DFT results

amorphous InGaZnO4, O atom (bonded to 1 Ga and 2 Zn; 3.73 Å from the defect) at interstitial H (charge +1; as a hydroxyl; nearest metals Ga at 2.4 Å, Zn at 2.6 Å, Ga at 2.6 Å, Ga at 3.1 Å and Zn at 3.1 Å); HSE06 on r2SCAN geometries (remark: such values missed their lab check; a learned potential made the glass); ¹⁷O quadrupole coupling constant (C_Q): 4.82 MHz